DFT results

monoclinic Bi3SbS2Se2Te2 (Pm) by r²SCAN+D3(BJ) -> calculated band gap 0.53 eV
rhombohedral LaOH (11-20) (R-3m), 8.0 Å thick film by HSE06 -> calculated band gap 3.69 eV